Computed values

At the PBEsol0 level, La3CuSnSe7 (space group P63) (-1% biaxial strain in the (0001) plane) shows a calculated minimum direct band gap of 2.946 eV.
At the LDA level, Ti4Co3IrBi4 (space group P-43m) shows a calculated minimum direct band gap of 0.738 eV.
According to PBEsol, In5As3S3 (space group Pmm2) (+2.4% biaxial strain in the (010) plane) has a calculated minimum direct band gap of 0.231 eV.
At the PBEsol+D3 level, C26H12S8 (space group P-1) (remark: doubtful: the cell may not be fully relaxed) shows a calculated minimum direct band gap of 1.453 eV.
At the HSE06+D3 level, PdTe2Br6 (space group P-1) (remark: doubtful: it relaxed to a cell whose proportions differ from the given one's by over 8%) shows a calculated minimum direct band gap of 2.651 eV, an isotropic shear modulus μ (Hill approximation) of 3.44 GPa, a Young's modulus (Voigt–Reuss–Hill average) of 8.81 GPa and a Poisson's ratio (Voigt–Reuss–Hill average) of 0.282.
At the HSE06+D3 level, As2SO2 (space group C2) (+4.5% biaxial strain in the (001) plane, other dimensions held) shows a calculated minimum direct band gap of 3.880 eV, an orientationally averaged effective hole mass (harmonic average) of 1.212 m0, an E(ε) − E(0) of 16.48 meV/atom and a mean biaxial stress (tension positive) of 2.673 GPa.
At the r2SCAN level, CsRb3Ir2Sb4 (space group Amm2) shows a calculated minimum direct band gap of 0.385 eV.
At the DD-RSH-CAM level, C5H5I3GaN (space group P21/c) shows a calculated minimum direct band gap of 5.390 eV.
At the PBEsol level, ZnN6 (space group C2) (at 2 GPa) shows a calculated minimum direct band gap of 3.166 eV.
According to r2SCAN, SnSeO (space group P31) (+0.5% biaxial strain in the (0001) plane) has a calculated minimum direct band gap of 1.721 eV.
At the DD-r2SCANH level, Ba2MgB2O6 (space group R-3m) shows a calculated minimum direct band gap of 8.138 eV.
At the GW (G0W0@LDA) level, LiSr2CuO4 (space group P4/mmm) shows a calculated minimum direct band gap of 2.369 eV.
According to HSE06, PbSi3 (space group Pmmn) (remark: doubtful) has a calculated minimum direct band gap of 0.747 eV.
According to DD-RSH-CAM, C8H10N2O6 (space group P1) (at 3 GPa) has a calculated minimum direct band gap of 6.279 eV.
At the DSH+SOC level, LiBi4Nb3O14 (space group C2/c) (+4.5% shear strain between [001] and [010]) shows a calculated minimum direct band gap of 4.547 eV. When unstrained LiBi4Nb3O14 (C2/c) is measured, the band gap is 3.0 eV.
According to GW (G0W0@r2SCAN), HgI2 (space group C2/m) (on the lattice of CdI2) has a calculated minimum direct band gap of 2.157 eV. Measurements on unstrained HgI2 (tetragonal, P42/nmc) find a band gap of 2.13 eV (300 K, direct).
At the HSE06 level, InLu5N6 (space group C2/m) (on the lattice of LaLu5N6) shows a calculated minimum direct band gap of 2.595 eV.
At the HSE06+D3 level, C12H4P2Se2 (space group P-1) shows a calculated minimum direct band gap of 1.533 eV.
According to M06-SX, SnSb2O6 (space group C2/c) (-0.8% biaxial strain in the (001) plane) has a calculated minimum direct band gap of 0.681 eV.
According to evGW0@r2SCAN, Ga2PAs (space group Cm) (+2% biaxial strain in the (010) plane) has a calculated minimum direct band gap of 1.876 eV. Measurements on GaP0.5As0.5 (alloy, F-43m) find a smallest direct gap of 2.04 eV (polycrystal, 1e+17 carriers per cm³, 300 K, electroreflectance).
At the HSE12s level, In2Al3BN6 (space group R3) shows a calculated minimum direct band gap of 2.892 eV.
According to HISS, C13H10N4O5 (space group C2) (+3% biaxial strain in the (010) plane) has a calculated minimum direct band gap of 3.508 eV.
At the HSE06 level, La2CdPtO6 (space group R-3) (+2.4% uniaxial strain along [1-100], other dimensions held) shows a calculated minimum direct band gap of 3.339 eV, an E(ε) − E(0) of 4.960 meV/atom and a uniaxial stress (tension positive) of 5.055 GPa.
According to HSE06, Ba2ZrO4 (space group I4/mmm) (on the lattice of Ba2AlO4) has a calculated minimum direct band gap of 4.949 eV, an isotropic shear modulus μ (Hill approximation) of 69.41 GPa, a Young's modulus (Voigt–Reuss–Hill average) of 188.3 GPa, an elastic tensor component C11 of 432.6 GPa, an elastic tensor component C12 of 130.4 GPa and an elastic tensor component C13 of 128.4 GPa.
At the vdW-DF-cx level, CF4 phase II shows a calculated minimum direct band gap of 9.662 eV.
According to HSE06, MgTl2SiTeSe3 (space group Cm) has a calculated minimum direct band gap of 1.008 eV, an orientationally averaged effective hole mass (harmonic average) of 0.415 m0 and a median energy of optical transitions of 4.511 eV.
According to HSE06, PbS (space group P63mc) (on the lattice of PbSe) has a calculated minimum direct band gap of 0.914 eV. When unstrained PbS (rocksalt, Fm-3m) is measured, the smallest direct gap is 0.41 eV (300 K).
At the r2SCAN+rVV10 level, SnZnTe2 (space group P63mc) shows a calculated minimum direct band gap of 0.663 eV.
At the HSE06+D3 level, C6H6INO (space group P21) (at 0.5 GPa) shows a calculated minimum direct band gap of 4.588 eV.
According to HSE06, KMgBiI6 (space group P312) has a calculated minimum direct band gap of 3.624 eV and an orientationally averaged effective hole mass (harmonic average) of 2.702 m0.
At the GW (G0W0@PBEsol) level, C2N2S3 (space group Pnma) (at 8 GPa) shows a calculated minimum direct band gap of 3.799 eV.
According to LMBJ, LaSeCl (space group Pmmn) (on the lattice of YSeCl) has a calculated minimum direct band gap of 2.631 eV.